Simulation summary

[r2SCAN meta-GGA] Si diffusion along the [1-210] symmetric tilt boundary with a (10-12) boundary plane in hcp Ru (remark: this method missed its lab check): migration barrier of the pair of substitutional Si and a vacancy on Ru sites (along [1-210]) = 2.22 eV, migration barrier of the pair of substitutional Si and a vacancy on Ru sites (along [10-1-1]) = 2.79 eV, migration barrier of the Si interstitial or interstitialcy (along [1-210]) = 0.82 eV